Simulation summary

compound, case, theory, remark, relative electronic energy of the adduct intermediate (separated reactants set to zero) [kJ/mol], electronic energy of the post-reaction complex with respect to the separated reactants [kJ/mol]
acidic hydrolysis of Si(SiH₃)₃–Br (a cluster model for Si after halogen-based etching) at its Si–Br bond by H₃O⁺ in water, "3 added explicit waters, c(etchant) = 1 mol/L, along the associative path", ωB97M-V/SMD//B3LYP-D4, "this method missed its lab check; probably too high, as the hydronium must stay beside the bond", -20.7, -9.3